Calculated properties

| crystal | symmetry | case | functional | ρ_ph(77 K) from Ziman's formula (r2SCAN, with any SOC correction) [μΩ-cm] |
|---|---|---|---|---|
| cubic Ta₂WTc | Fm3̄m, No. 225 | spin-orbit: if heavy | the Boltzmann equation for a metal (r²SCAN, scaled by Ziman's formula, with PBEsol's spin-orbit correction) | 0.77 |
| Ac2MgCd3Al4 | P-4m2 | spin-orbit: if heavy | the Boltzmann equation for a metal (r²SCAN, scaled by Ziman's formula, with PBEsol's spin-orbit correction) | 2.67 |
| cubic PtBi₃ | Im3̄, No. 204 | - | the Boltzmann equation for a metal (r²SCAN, scaled by Ziman's formula, with PBEsol's spin-orbit correction) | 35.02 |
| LuPd2Au2 | Cmmm | spin-orbit: if heavy | the Boltzmann equation for a metal (r²SCAN, scaled by Ziman's formula, with PBEsol's spin-orbit correction) | 1.99 |
| tetragonal LaTh₂H₆ | I4/mmm, No. 139 | spin-orbit: if heavy | the Boltzmann equation for a metal (r²SCAN, scaled by Ziman's formula, with PBEsol's spin-orbit correction) | 2.11 |
| rhombohedral Hf₂ZrB₄N | R3̄m, No. 166 | spin-orbit: if heavy | the Boltzmann equation for a metal (r²SCAN, scaled by Ziman's formula, with PBEsol's spin-orbit correction) | 1.09 |
| monoclinic Pt₄TeSe₃ | Cm, No. 8 | spin-orbit: if heavy | the Boltzmann equation for a metal (r²SCAN, scaled by Ziman's formula, with PBEsol's spin-orbit correction) | 5.21 |
| tetragonal Hf₂CN | P4/mmm, No. 123 | spin-orbit: if heavy | the Boltzmann equation for a metal (r²SCAN, scaled by Ziman's formula, with PBEsol's spin-orbit correction) | 1.33 |
| tetragonal Ni₃PtZn₄ | P4/mmm, No. 123 | spin-orbit: if heavy | the Boltzmann equation for a metal (r²SCAN, scaled by Ziman's formula, with PBEsol's spin-orbit correction) | 0.78 |
| orthorhombic PdAgAu | Cmmm, No. 65 | spin-orbit: if heavy | the Boltzmann equation for a metal (r²SCAN, scaled by Ziman's formula, with PBEsol's spin-orbit correction) | 0.64 |
| rhombohedral Y₅Bi₄S | R3̄m, No. 166 | spin-orbit: if heavy | the Boltzmann equation for a metal (r²SCAN, scaled by Ziman's formula, with PBEsol's spin-orbit correction) | 14.71 |
| tetragonal YTh₂H₆ | I4/mmm, No. 139 | spin-orbit: if heavy | the Boltzmann equation for a metal (r²SCAN, scaled by Ziman's formula, with PBEsol's spin-orbit correction) | 1.95 |
| HfZrB4 | P6/mmm | spin-orbit: if heavy | the Boltzmann equation for a metal (r²SCAN, scaled by Ziman's formula, with PBEsol's spin-orbit correction) | 0.35 |
| cubic Sc₂IrAl | Fm3̄m, No. 225 | spin-orbit: if heavy | the Boltzmann equation for a metal (r²SCAN, scaled by Ziman's formula, with PBEsol's spin-orbit correction) | 8.86 |
| monoclinic W₂RhPt₃ | C2, No. 5 | - | the Boltzmann equation for a metal (r²SCAN, scaled by Ziman's formula, with PBEsol's spin-orbit correction) | 2.17 |
| Nb3Re4Al2 | I4/mmm | spin-orbit: if heavy | the Boltzmann equation for a metal (r²SCAN, scaled by Ziman's formula, with PBEsol's spin-orbit correction) | 4.20 |
| monoclinic Ta₄C₃ | C2/m, No. 12 | spin-orbit: if heavy | the Boltzmann equation for a metal (r²SCAN, scaled by Ziman's formula, with PBEsol's spin-orbit correction) | 3.99 |
| tetragonal Zr₂Pd₃Hg | P4mm, No. 99 | - | the Boltzmann equation for a metal (r²SCAN, scaled by Ziman's formula, with PBEsol's spin-orbit correction) | 4.72 |
| orthorhombic Hf₂TiN | Immm, No. 71 | - | the Boltzmann equation for a metal (r²SCAN, scaled by Ziman's formula, with PBEsol's spin-orbit correction) | 4.11 |
| Ta2N | P-31m | - | the Boltzmann equation for a metal (r²SCAN, scaled by Ziman's formula, with PBEsol's spin-orbit correction) | 5.38 |
| monoclinic La₂In₂BiSb₃ | Pm, No. 6 | spin-orbit: if heavy | the Boltzmann equation for a metal (r²SCAN, scaled by Ziman's formula, with PBEsol's spin-orbit correction) | 9.96 |
| MnP-type WP | Pnma | - | the Boltzmann equation for a metal (r²SCAN, scaled by Ziman's formula, with PBEsol's spin-orbit correction) | 6.25 |
| tetragonal Be₄AsTe₃ | I4̄2m, No. 121 | spin-orbit: if heavy | the Boltzmann equation for a metal (r²SCAN, scaled by Ziman's formula, with PBEsol's spin-orbit correction) | 4.50 |
| rhombohedral Ni₂PtSn₄ | R3̄m, No. 166 | spin-orbit: if heavy | the Boltzmann equation for a metal (r²SCAN, scaled by Ziman's formula, with PBEsol's spin-orbit correction) | 1.44 |
| tetragonal Na₄AgAu | P4/mcc, No. 124 | spin-orbit: if heavy | the Boltzmann equation for a metal (r²SCAN, scaled by Ziman's formula, with PBEsol's spin-orbit correction) | 1.20 |
| hexagonal ScHf₃B₈ | P6/mmm, No. 191 | spin-orbit: if heavy | the Boltzmann equation for a metal (r²SCAN, scaled by Ziman's formula, with PBEsol's spin-orbit correction) | 0.47 |
| cubic PdPtBe₄ | F4̄3m, No. 216 | spin-orbit: if heavy | the Boltzmann equation for a metal (r²SCAN, scaled by Ziman's formula, with PBEsol's spin-orbit correction) | 2.38 |
| cubic MgHg | Pm3̄m, No. 221 | spin-orbit: if heavy | the Boltzmann equation for a metal (r²SCAN, scaled by Ziman's formula, with PBEsol's spin-orbit correction) | 2.23 |
| tetragonal AcCdGa₃ | I4̄m2, No. 119 | spin-orbit: if heavy | the Boltzmann equation for a metal (r²SCAN, scaled by Ziman's formula, with PBEsol's spin-orbit correction) | 5.75 |
| rhombohedral PbSc₃Te₆ | R3̄, No. 148 | spin-orbit: if heavy | the Boltzmann equation for a metal (r²SCAN, scaled by Ziman's formula, with PBEsol's spin-orbit correction) | 12.40 |
| cubic Li₂CuSn | F4̄3m, No. 216 | spin-orbit: if heavy | the Boltzmann equation for a metal (r²SCAN, scaled by Ziman's formula, with PBEsol's spin-orbit correction) | 1.19 |
| tetragonal CsZn₂Sb₂ | I4/mmm, No. 139 | spin-orbit: if heavy | the Boltzmann equation for a metal (r²SCAN, scaled by Ziman's formula, with PBEsol's spin-orbit correction) | 8.18 |